First-principles data

| crystal | space group | functional | atomic volume [Å³ per atom] |
|---|---|---|---|
| Mg2TiO4 | P-3m1 | DFT-r2SCAN | 11 |